{"compound": "unmodified MgO (100) surface", "system": "ordered monolayer of the sulfonic acid C18H38O3S (R-SO3H → RSO3* + H*, R = octadecyl, H* on a surface anion)", "method": "rev-vdW-DF2", "remark": "this kind of calculation missed its lab check", "surface density that minimises the energy per adsorbed molecule (3.25, 3.79 and 4.55 compared) [molecules/nm²]": 4.55}
{"compound": "bare TiN(100)", "system": "ordered monolayer of the carboxylic acid C7H5F9O2 (R-COOH → RCOO* + ½ H2, R = 1H,1H,2H,2H-perfluorohexyl)", "method": "rev-vdW-DF2", "remark": "this kind of calculation missed its lab check", "surface density that minimises the energy per adsorbed molecule (2.8, 3.2 and 3.74 compared) [molecules/nm²]": 3.20}
{"compound": "clean Ir(111) single-crystal surface", "system": "ordered monolayer of the amine C8H19N (R-NH2 → RNH2*, R = octyl)", "method": "BEEF-vdW on rev-vdW-DF2 geometries", "remark": "this kind of calculation missed its lab check", "surface density that minimises the energy per adsorbed molecule (3.93, 4.49 and 5.24 compared) [molecules/nm²]": 3.93}
{"compound": "clean Ru(0001) single-crystal surface", "system": "ordered monolayer of the carboxylic acid C12H25NO2 (R-COOH → RCOO* + ½ H2, R = 11-aminoundecyl)", "method": "r2SCAN+rVV10 on rev-vdW-DF2 geometries", "remark": "this kind of calculation missed its lab check", "surface density that minimises the energy per adsorbed molecule (3.97, 4.54 and 5.29 compared) [molecules/nm²]": 4.54}
{"compound": "bare rutile SnO2(110)", "system": "ordered monolayer of the phosphonic acid C8H19O3P (R-PO(OH)2 → RPO3H* + H*, R = octyl, H* on a surface anion)", "method": "r2SCAN+rVV10 on rev-vdW-DF2 geometries", "remark": "this kind of calculation missed its lab check; sensitive to the slab's thickness; at one density or more, not every molecule is bonded to the surface; at one density or more, a proton has passed between the heads, so the equation gives their average form; at one density or more, protons moved, so the layer isn't quite the equation's product", "surface density that minimises the energy per adsorbed molecule (2.33, 3.11 and 4.66 compared) [molecules/nm²]": 2.33}
{"compound": "clean Mo(110) single-crystal surface", "system": "ordered monolayer of the thiol C11H25NS (R-SH → RS* + ½ H2, R = 11-aminoundecyl)", "method": "optB88-vdW on rev-vdW-DF2 geometries", "remark": "this kind of calculation missed its lab check", "surface density that minimises the energy per adsorbed molecule (3.58, 4.09 and 4.77 compared) [molecules/nm²]": 3.58}
{"compound": "clean Rh(111) single-crystal surface", "system": "ordered monolayer of the amine C10H6F17N (R-NH2 → RNH2*, R = 1H,1H,2H,2H-perfluorodecyl)", "method": "r2SCAN+rVV10 on rev-vdW-DF2 geometries", "remark": "this kind of calculation missed its lab check", "surface density that minimises the energy per adsorbed molecule (2.3, 2.68 and 3.22 compared) [molecules/nm²]": 2.30}
{"compound": "bare tetragonal SrTiO3(001), TiO2-ended", "system": "ordered monolayer of the carboxylic acid C5H10O2 (R-COOH → RCOO* + H*, R = butyl, H* on a surface anion)", "method": "rev-vdW-DF2", "remark": "this kind of calculation missed its lab check", "surface density that minimises the energy per molecule, of the two values 3.3 and 4.95 [molecules/nm²]": 3.30}
{"compound": "bare wurtzite ZnO(10-10)", "system": "ordered monolayer of the phosphonic acid C11H25O4P (R-PO(OH)2 → RPO3H* + H*, R = 11-hydroxyundecyl, H* on a surface anion)", "method": "rev-vdW-DF2", "remark": "this kind of calculation missed its lab check; at one density or more, a proton has passed between the heads, so the equation gives their average form; at one density or more, protons moved, so the layer isn't quite the equation's product", "surface density that minimises the energy per adsorbed molecule (2.39, 2.98 and 3.98 compared) [molecules/nm²]": 2.98}
{"compound": "clean Ta(110) single-crystal surface", "system": "ordered monolayer of the thiol C6HF5S (R-SH → RS* + ½ H2, R = pentafluorophenyl)", "method": "rev-vdW-DF2", "remark": "this kind of calculation missed its lab check; at one density or more, a packing with broken molecules is lower, so the layer may not last; at one density or more, a ring has leant over, and binds through its carbons", "surface density that minimises the energy per adsorbed molecule (3.26, 3.72 and 4.35 compared) [molecules/nm²]": 3.26}
{"compound": "clean Au(111) single-crystal surface", "system": "ordered monolayer of the sulfonic acid C18H38O3S (R-SO3H → RSO3* + ½ H2, R = octadecyl)", "method": "BEEF-vdW on rev-vdW-DF2 geometries", "remark": "this kind of calculation missed its lab check; without the herringbone reconstruction", "surface density that minimises the energy per adsorbed molecule (3.43, 3.92 and 4.58 compared) [molecules/nm²]": 3.43}
{"compound": "clean Pt(111) single-crystal surface", "system": "ordered monolayer of the alkyne C20H38 (R-C≡CH → RCC* + ½ H2, R = octadecyl)", "method": "optB88-vdW on rev-vdW-DF2 geometries", "remark": "this kind of calculation missed its lab check; at one density or more, includes a rearrangement of the surface", "surface density that minimises the energy per adsorbed molecule (3.75, 4.28 and 5 compared) [molecules/nm²]": 3.75}